* α-cristobalite SiO2(101) surface with 4.9 single silanol groups per nm², band of the O-H stretch of weakly hydrogen-bonded OH bonded to Si (the higher in wavenumber of 2 such; 2 modes per cell) at the reacting site before the step Zr-O-H* + HfCl4 → Zr-O-HfCl3* + HCl (earlier: ZrCl4 binds at O-H and loses Cl as HCl, then H2O replaces the grafted group's Cl with OH, releasing HCl (three times)), simulation cell of 1.6 nm²: r2SCAN+rVV10 (remark: such values missed their lab check in r2SCAN+rVV10; rough for a hydrogen-bonded group) anharmonic wavenumber (Morse estimate) 3570 cm-1